Calculated properties

Formula & Symmetry & expt. & Functional & Formation energy [eV atom⁻¹] \\
\hline
Ni4B3 & Pnma & formation enthalpy -179.1 kJ/mol (orthorhombic, 298 K) & DFT (PBEsol) & -0.34 \\